Calculated properties

first transition state in the aqueous cleavage of the Sb-O bond of Sb(OH)2-OSb(OH)2 (a cluster model of the native oxide of a III-V compound of Sb) by HF2⁻, 3 further explicit waters, etchant at 1 mol/L, associative path; at this point: Sb-F forms and H transfer / ωB97M-V/SMD//B3LYP-D4 / Sb-O WBO (bond to leaving group): 0.72 / IAO-derived charge of the antimony center: 1.61 e / intrinsic atomic orbital (IAO) charge of the departing oxygen: -0.99 e / Sb-F WBO (bond being formed): 0.04
t-HfO2 (110) slab in vacuum (P42/nmc, 6 cation layers), Miller indices referred to a 3.6 × 3.6 × 5.2 Å cell, 1 NH3 adsorbed per 26 Å² surface cell on each side / HSE06 on r2SCAN+rVV10 geometries (remark: not checked against measurements; the film left that phase as it relaxed, and what it became depends on the search) / slab energy in excess of the bulk crystal and free NH3 at 0 K, divided by the total area of both surfaces: 0.316 J/m^2 / E − E_ref (ref.: bulk monoclinic P21/c with isolated NH3 at 0 K): 240.2 meV per cation